Calculated properties

Calculations on CuHf$_2$N$_3$ (space group #166) with r2SCAN yield a ΔH$_f$ of -1.43 eV per atom.

Calculations on AuCHf$_2$ (space group #59) with r2SCAN yield a ΔH$_f$ of -0.76 eV per atom.